Computed values

Calculations on BaPtTe (space group P63/mmc) with r2SCAN+rVV10 yield a shortest Pt–Te bond length of 2.68 angstrom and a shortest Ba–Pt bond length of 3.53 angstrom.
Calculations on AlLa8MgNi2 (space group Imm2, no. 44) with DFT-r2SCAN yield a shortest La–Ni bond length of 2.89 angstrom, a closest Al–Al contact distance of 3.00 angstrom, a closest Mg–Mg contact distance of 3.01 angstrom, a shortest La–Al bond length of 3.38 angstrom and a shortest La–Mg bond length of 3.50 angstrom.
Calculations on Ti6AlP2 (space group P-62m) with DFT-r2SCAN yield a reflectance dip wavelength of 520 nm and a reflectance at the local minimum of the reflection spectrum of 42 %.
With DFT-r2SCAN, we obtain for AgBa2Ga4Pd3 (space group P-4m2, no. 115) a worst-axis resistivity scaling figure of merit ρ0 × λ of 31.8 ×10⁻¹⁶ Ω m².
Calculations on AuGaSr (space group Imm2, no. 44) with DFT-r2SCAN yield a 5d-projected electron count per Au site in the occupied bands of 9.7, a mean energy of the filled gold 5d states measured from the Fermi level of -4.62 eV, a 4s-projected electron count per Ga site in the occupied bands of 1.5, a mean energy of the filled gallium 4s states measured from the Fermi level of -5.99 eV, a 4p-projected electron count per Ga site in the occupied bands of 2.7 and a mean energy of the filled gallium 4p states measured from the Fermi level of -2.05 eV.
With DFT-r2SCAN, we obtain for HfMn4Zr (space group R3m, no. 160) a m(Hf) of -0.49 Bohr magnetons and a m(Zr) of -0.58 Bohr magnetons.
Calculations on Fr2KGa3F12 (space group R-3m) with DFT-r2SCAN yield an energy above the convex hull of 0.0 meV/atom, a ρ_calc of 5.12 g/cc and a formation enthalpy with spin-orbit coupling of -3.021 eV/atom.
With DFT-r2SCAN, we obtain for Ca2Rh5InP2 (space group P4/mbm) a bulk modulus of 137 GPa.
Calculations on F6NiSn2 (space group C2/c, no. 15) with r2SCAN+U shifted to the HSE06 gap yield a refractive index (589 nm, 23° from c) of 1.78, a principal refractive index at 589 nm (38° from a) of 1.82 and a refractive index n along [010] at λ = 589 nm of 1.84.
With r2SCAN+rVV10, we obtain for Bi2CsRbSn2 (space group P3m1, no. 156) an average Bader charge of Cs of 0.68 e, an average Bader charge of Rb of 0.72 e, an average Bader charge of Sn of -0.11 e and an average Bader charge of Bi of -0.60 e.
With r2SCAN+rVV10, we obtain for Cl5DyLiTl (space group C2/c, no. 15) an electron band mass of 1.70 m_0.
Calculations on Th6Mn23-type Co23Hf6 with DFT-r2SCAN yield a rigidity modulus of 92.8 GPa, a tensile modulus of 238 GPa, a Poisson's ratio (μ) of 0.28, a ρ_calc of 10.8 g/cc, a bulk modulus under hydrostatic loading of 181 GPa and a universal elastic anisotropy (AU) of 0.22.
With r2SCAN+rVV10, we obtain for SrScAs (space group I4/mmm) a CIELAB lightness of 60, an a* of -7, a b* value of -11 and a CIELAB chroma C* of 13.
Calculations on La5Pd2Pt5 (space group C2/m, no. 12) with DFT-r2SCAN yield a Fermi-level DOS including spin-orbit effects of 0.58 per eV per atom.
Calculations on AlNi2Zr2 (space group P4/mbm, no. 127) with DFT-r2SCAN yield a real dielectric function ε1(633 nm) of 2.7 and an ε2 at 633 nm of 22.
Calculations on BaCuF6 (space group R-3m, no. 166) with DFT-r2SCAN yield an unscreened Drude plasma energy of 1.34 eV, a lowest principal unscreened plasma frequency of 1.17 eV, a lowest plasmon energy of 0.86 eV, a width Δ(ħω) of the transparency band above the plasmon of 0.26 eV, a solar absorptance of an opaque sample of 85 % and a visible light transmission (VLT) through a 10 nm film of 79 %.
With DFT-r2SCAN, we obtain for TaPd5 (space group Cmmm) a mean Bader atomic volume of tantalum of 12.6 Å^3 and a mean Bader atomic volume of palladium of 15.7 Å^3.
With r2SCAN+rVV10, we obtain for K3MnPu2S6 (space group C2/m, no. 12) a shortest Mn–S bond length of 2.68 angstrom, a shortest Pu–S bond length of 2.74 angstrom and a shortest K–S bond length of 3.14 angstrom.
With r2SCAN+rVV10, we obtain for C13H4F5N (space group P-1, no. 2) an average Bader charge of C of 0.32 e, an average Bader charge of H of 0.11 e, an average Bader charge of N of -1.26 e and an average Bader charge of F of -0.67 e.
Calculations on Cl6PuRbY (space group P-31c, no. 163) with r2SCAN+rVV10 yield an energy above the convex hull of 64 meV/atom, an E_coh of 4.33 eV/atom, a ρ_calc of 3.50 g/cc and a formation enthalpy with spin-orbit coupling of -2.432 eV/atom.
Calculations on B2Co2Pr (space group I4/mmm, no. 139) with DFT-r2SCAN yield a B quadrupolar coupling constant CQ (absolute value) of 0.922 MHz and a highest-frequency B NQR line of 0.461 MHz.
With DFT-r2SCAN, we obtain for Tl2Zn(H2P2O7)2·2H2O (space group P-1) an energy separation ΔE to the next valence band of 0.07 eV.
With DFT-r2SCAN, we obtain for CoIr3 (space group P4/mmm, no. 123) a mean Bader atomic volume of cobalt of 9.7 Å^3 and a mean Bader atomic volume of iridium of 14.7 Å^3.
Calculations on Ag4Ga2La (space group Cmmm, no. 65) with DFT-r2SCAN yield a 5d-projected electron count per La site in the occupied bands of 2.1, a mean energy of the filled lanthanum 5d states measured from the Fermi level of -2.07 eV, a 4f-projected electron count per La site in the occupied bands of 0.1, a mean energy of the filled lanthanum 4f states measured from the Fermi level of -1.72 eV, a 4d-projected electron count per Ag site in the occupied bands of 9.8 and a mean energy of the filled silver 4d states measured from the Fermi level of -4.93 eV.